gas-phase DEA channel Al(CF3)3 + e⁻ → Al(CF3)2⁻ + CF3 by ωB97M-V//ωB97X-D3(BJ) (remark: not checked against measurements) → thermodynamic threshold (T = 0 K) 0.61 eV
gas-phase ion-pair formation e⁻ + GaH(OiPr) → Ga(OiPr)⁺ + H⁻ + e⁻ by r²SCAN-D4//ωB97X-D3(BJ) (remark: not checked against measurements) → thermodynamic threshold (T = 0 K) 9.14 eV
the gas-phase dissociative ionization e⁻ + SiEt(OMe)2 → SiEt(OMe)⁺ + OCH3 + 2 e⁻ by CCSD(T)//ωB97X-D3(BJ) (remark: not checked against measurements) → thermodynamic threshold (T = 0 K) 11.19 eV
the gas-phase ion-pair formation e⁻ + CHFI → CFI⁺ + H⁻ + e⁻ by ωB97M-V//ωB97X-D3(BJ) (remark: not checked against measurements) → thermodynamic threshold (T = 0 K) 11.89 eV
the gas-phase dissociative electron attachment e⁻ + CHClBr2 → CHBr2 + Cl⁻ by PBE0-D3(BJ)//ωB97X-D3(BJ) (remark: not checked against measurements) → thermodynamic threshold (T = 0 K) -0.41 eV
gas-phase ion-pair formation e⁻ + ZnMe(CH2SiMe3) → ZnMe⁻ + CH2SiMe3⁺ (rearranged) + e⁻ by PBE0-D3(BJ)//ωB97X-D3(BJ) (remark: not checked against measurements) → thermodynamic threshold (T = 0 K) 8.72 eV
gas-phase DEA channel AlH(NH2)2 + e⁻ → AlH(NH2)⁻ + NH2 by ωB97M-V//ωB97X-D3(BJ) (remark: not checked against measurements) → thermodynamic threshold (T = 0 K) 3.67 eV
electron-induced breakup of a free Co(OH) molecule into atomic cobalt, the OH⁺ cation and 2 outgoing electrons by PBE0-D3(BJ)//ωB97X-D3(BJ) (remark: not checked against measurements) → thermodynamic threshold (T = 0 K) 16.41 eV
gas-phase DEA channel MoCl(CO)2 + e⁻ → MoCl(CO)⁻ + CO by r²SCAN-D4//ωB97X-D3(BJ) (remark: not checked against measurements; a ground state's spin is unsure) → thermodynamic threshold (T = 0 K) 0.05 eV
gas-phase dissociative ionization e⁻ + AcOEt → CH3C(O)OCH2 + CH3⁺ + 2 e⁻, parent molecule: ethyl acetate by ωB97M-V//ωB97X-D3(BJ) (remark: a structure keeps a stray imaginary mode) → thermodynamic threshold (T = 0 K) 13.53 eV
gas-phase dissociative electron attachment e⁻ + GeCl3(OEt) → GeCl3 + OEt⁻ by PBE0-D3(BJ)//ωB97X-D3(BJ) (remark: not checked against measurements) → thermodynamic threshold (T = 0 K) 1.94 eV
the gas-phase ion-pair formation e⁻ + AlF3(SMe2) → AlF3⁻ + Me2S⁺ + e⁻ by ωB97M-V//ωB97X-D3(BJ) (remark: not checked against measurements) → thermodynamic threshold (T = 0 K) 9.01 eV